Formula, Symmetry, Functional, Atomic volume [Å3/atom]
K2 Pt1 S1, No. 164, DFT-r2SCAN, 28.5